[r2SCAN] TiSi [Pnma], free-standing 0.54 nm thick (010) film, 3 atomic layers (remark: not checked against measurements): excess energy over the bulk crystal (0 K) = 0.671 eV/atom, excess energy per nominal surface area (0 K) = 1.99 J/m²
[PBEsol on rescaled r2SCAN geometries] Al [Fm-3m], free-standing 2.3 nm thick (111) film, 10 atomic layers (remark: not checked against measurements): excess energy over the bulk crystal (0 K) = 0.084 eV/atom, excess energy per nominal surface area (0 K) = 0.96 J/m²
[RPBE on rescaled r2SCAN geometries] W (wolfram) [Im3̄m], free-standing 0.22 nm thick (110) film, 1 atomic layer (remark: not checked against measurements): excess energy over the bulk crystal (0 K) = 3.204 eV/atom, excess energy per nominal surface area (0 K) = 3.55 J/m²
[RPBE on rescaled r2SCAN geometries] Os [P63/mmc], free-standing 1.08 nm thick (0001) film, 5 atomic layers (remark: not checked against measurements): excess energy over the bulk crystal (0 K) = 0.464 eV/atom, excess energy per nominal surface area (0 K) = 2.81 J/m²
[RPBE on rescaled PBEsol geometries] CoAl (cobalt monoaluminide) [Pm3̄m], free-standing 0.96 nm diameter [100] nanowire, 18 atoms per repeat, as Al9Co9 (remark: not checked against measurements): excess energy over the bulk crystal (0 K) = 0.710 eV/atom, excess energy per nominal surface area (0 K) = 2.33 J/m²
[RPBE on rescaled r2SCAN geometries] RuSi [Pm-3m], free-standing 1.77 nm thick (111) film, 21 atomic layers, both faces Si-terminated (remark: not checked against measurements): excess energy over the bulk crystal (0 K, surplus atoms referred to diamond Si) = 0.114 eV/atom, excess energy per nominal surface area (0 K, surplus atoms referred to diamond Si) = 1.28 J/m²
[r2SCAN] Cu (copper) [Fm3̄m], free-standing 1.27 nm diameter [111] nanowire, 69 atoms per repeat (remark: not checked against measurements): excess energy over the bulk crystal (0 K) = 0.431 eV/atom, excess energy per nominal surface area (0 K) = 1.92 J/m²
[PBEsol on rescaled r2SCAN geometries] MoSi₂ (moly disilicide) [I4/mmm], free-standing 0.44 nm diameter [001] nanowire, 9 atoms per repeat, as Mo3Si6 (remark: not checked against measurements; partly reconstructed from the ideal cut): excess energy over the bulk crystal (0 K) = 1.857 eV/atom, excess energy per nominal surface area (0 K) = 2.47 J/m²
[PBEsol on rescaled r2SCAN geometries] Mo (molybdenum) [Im3̄m], free-standing 0.89 nm thick (110) film, 4 atomic layers (remark: not checked against measurements): excess energy over the bulk crystal (0 K) = 0.680 eV/atom, excess energy per nominal surface area (0 K) = 3.15 J/m²
[r2SCAN] Mo₂N (dimolybdenum nitride) [I4₁/amd], free-standing 0.37 nm thick (101) film, 6 atomic layers, both faces Mo-terminated and cut 0.94 Å above the next Mo/N layer (remark: not checked against measurements; magnetic here, unlike the bulk, perhaps spuriously): excess energy over the bulk crystal (0 K) = 1.165 eV/atom, excess energy per nominal surface area (0 K) = 2.92 J/m²
[PBEsol on rescaled r2SCAN geometries] Rh (elemental rhodium) [Fm3̄m], free-standing 1.71 nm thick (100) film, 9 atomic layers (remark: not checked against measurements): excess energy over the bulk crystal (0 K) = 0.277 eV/atom, excess energy per nominal surface area (0 K) = 2.80 J/m²
[RPBE on rescaled r2SCAN geometries] PtAl [P213], free-standing 2.19 nm thick (100) film, 18 atomic layers, both faces Al/Pt-terminated and cut 0.92 Å above the next Al/Pt layer (remark: not checked against measurements): excess energy over the bulk crystal (0 K) = 0.103 eV/atom, excess energy per nominal surface area (0 K) = 1.22 J/m²
[r2SCAN] Ag (metallic silver) [Fm3̄m], free-standing 1.9 nm thick (111) film, 8 atomic layers (remark: not checked against measurements): excess energy over the bulk crystal (0 K) = 0.104 eV/atom, excess energy per nominal surface area (0 K) = 0.91 J/m²
[PBEsol on rescaled r2SCAN geometries] Nb [Im-3m], free-standing 2.35 nm thick (110) film, 10 atomic layers (remark: not checked against measurements): excess energy over the bulk crystal (0 K) = 0.219 eV/atom, excess energy per nominal surface area (0 K) = 2.30 J/m²
[PBEsol on rescaled r2SCAN geometries] NbP (niobium monophosphide) [I4₁md], free-standing 1.25 nm diameter [110] nanowire, 36 atoms per repeat, as Nb18P18 (remark: not checked against measurements; partly reconstructed from the ideal cut): excess energy over the bulk crystal (0 K) = 0.731 eV/atom, excess energy per nominal surface area (0 K) = 2.31 J/m²
[r2SCAN] Ru (elemental ruthenium) [P6₃/mmc], free-standing 1.41 nm thick (10-10) film, 12 atomic layers, both faces Ru-terminated and cut 0.78 Å above the next layer (remark: not checked against measurements; magnetic here, unlike the bulk, perhaps spuriously): excess energy over the bulk crystal (0 K) = 0.383 eV/atom, excess energy per nominal surface area (0 K) = 3.19 J/m²
[PBEsol on rescaled r2SCAN geometries] Au (gold) [Fm3̄m], free-standing 1.91 nm thick (111) film, 8 atomic layers (remark: not checked against measurements): excess energy over the bulk crystal (0 K) = 0.111 eV/atom, excess energy per nominal surface area (0 K) = 0.98 J/m²
[RPBE on rescaled r2SCAN geometries] TaN (tantalum(III) nitride) [P6̄m2], free-standing 1.07 nm diameter [0001] nanowire, 24 atoms per repeat, as Ta12N12 (remark: not checked against measurements): excess energy over the bulk crystal (0 K) = 0.597 eV/atom, excess energy per nominal surface area (0 K) = 2.33 J/m²
[RPBE on rescaled r2SCAN geometries] Mo₃Si (trimolybdenum silicide) [Pm3̄n], free-standing 0.42 nm diameter [111] nanowire, 8 atoms per repeat, as Mo6Si2 (remark: not checked against measurements; partly reconstructed from the ideal cut): excess energy over the bulk crystal (0 K) = 2.092 eV/atom, excess energy per nominal surface area (0 K) = 2.37 J/m²
[PBEsol on rescaled r2SCAN geometries] PtSi [Pnma], free-standing 0.86 nm diameter [010] nanowire, 14 atoms per repeat, as Pt7Si7 (remark: not checked against measurements; partly reconstructed from the ideal cut): excess energy over the bulk crystal (0 K) = 0.804 eV/atom, excess energy per nominal surface area (0 K) = 1.86 J/m²
[r2SCAN] CuAl₂ (copper dialuminide) [I4/mcm], free-standing 1.35 nm diameter [001] nanowire, 48 atoms per repeat, as Al32Cu16 (remark: not checked against measurements; partly reconstructed from the ideal cut): excess energy over the bulk crystal (0 K) = 0.359 eV/atom, excess energy per nominal surface area (0 K) = 1.35 J/m²
[PBEsol on rescaled r2SCAN geometries] NiSi₂ (nickel disilicide) [Fm3̄m], free-standing 1.55 nm thick (111) film, 15 atomic layers, both faces Si-terminated and cut 0.78 Å above the next Ni layer (remark: not checked against measurements): excess energy over the bulk crystal (0 K) = 0.129 eV/atom, excess energy per nominal surface area (0 K) = 1.23 J/m²
[RPBE on rescaled r2SCAN geometries] TiSi2 [Fddd], free-standing 1.98 nm thick (111) film, with a the shortest axis and c the longest, 32 atomic layers, both faces Si-terminated and cut 0.28 Å above the next Si layer (remark: not checked against measurements; partly reconstructed from the ideal cut): excess energy over the bulk crystal (0 K, surplus atoms referred to diamond Si) = 0.153 eV/atom, excess energy per nominal surface area (0 K, surplus atoms referred to diamond Si) = 1.70 J/m²
[RPBE on rescaled r2SCAN geometries] RhAl [Pm-3m], free-standing 0.57 nm diameter [110] nanowire, 8 atoms per repeat, as Al4Rh4 (remark: not checked against measurements): excess energy over the bulk crystal (0 K) = 1.339 eV/atom, excess energy per nominal surface area (0 K) = 2.23 J/m²